DFT results

At the r2SCAN level, cubic Tl2MnBr6 (Fm-3m, no. 225) shows a cell volume per atom of 30 Å^3/atom.

According to r2SCAN, orthorhombic SrScCuTe3(110) (Cmcm, no. 63) (12.1 Å thin film) has an electron affinity χ of 3.7 eV.

According to r2SCAN+rVV10, a neutral vacant selenium site (Va_Se) (site 3 of 9) in trigonal Sn2Pt3SSe9 (P3m1, no. 156) (45-atom supercell, referenced to the pure elements) (remark: doubtful: it includes the strain energy of another functional's geometry) has a formation energy of 2.2 eV.

At the N12 level, HfPd2Ag (P4/mmm) shows an average DOS within approximately ±0.2 eV of the Fermi level of 0.337 states/eV per atom and a mean Fermi speed of 6.433 10⁵ m/s.

According to PBEsol, monoclinic BaCaAu2Sb2 (C2/m, no. 12) has a cell volume per atom of 27 Å^3/atom.

According to r2SCAN, YSc2GaC (P4/mmm) has a compression modulus of 98 GPa.

According to HISS, triclinic Au2SeCl2 (P-1, no. 2) has a calculated electronic band gap of 0.6 eV.

At the r2SCAN+D3(BJ) level, orthorhombic ScNbB3 (Cmcm, no. 63) shows an average DOS within approximately ±0.2 eV of the Fermi level of 0.279 states/eV per atom.

According to PBEsol, trigonal Cr2Al (P-3m1, no. 164) has an average DOS within approximately ±0.2 eV of the Fermi level of 0.640 states/eV per atom and a mean Fermi speed of 3.833 10⁵ m/s.

According to N12, a neutral vacant silicon site (Va_Si) in trigonal Sc6PdSi2 (P31m, no. 157) (calculated in a cell of 27 atoms) has an average DOS within approximately ±0.4 eV of the Fermi level of 1.367 states/eV per atom.

According to PBEsol, chlorine at the oxygen position (Cl_O) (site 2 of 2) in monoclinic NaFeO2 (Pc, no. 7) (1/16 substitution) has a calculated energy gap between occupied and unoccupied states of 0.000 eV.

At the r2SCAN level, cerium at the calcium position (Ce_Ca) in brownmillerite Ca2Al2O5 (1/8 substitution) shows a total spin magnetic moment of the cell of 2 μB and a highest spin moment of any atom of 1.129 μB.